Computed values

Task: estimate the HSE06 result for K2Pb2O3 [I213].
Answer: computed largest Eg near the Fermi energy 2.367 eV and computed HOMO-LUMO gap 2.367 eV

Task: estimate the r²SCAN result for a germanium-for-antimony substitution in ullmannite-type IrSbSe (1 in 8).
Answer: computed largest Eg near the Fermi energy 1.387 eV and computed HOMO-LUMO gap 0.000 eV

Q: What does HSE06+D3(BJ) give for a molybdenum-for-silicon substitution in orthorhombic SiSe2 (1 in 12) (remark: doubtful)?
A: The computed largest Eg near the Fermi energy is 1.471 eV.
Measurements on undoped SiSe2 (phase not stated) find a band gap of 2.4 eV.

Task: estimate the HSE06 result for Mo substituting for Nb in KNaLaNbO5 [P4/nmm] (1 in 4).
Answer: computed largest Eg near the Fermi energy 2.465 eV, computed HOMO-LUMO gap 2.406 eV and total spin moment ms of the cell 1 Bohr magnetons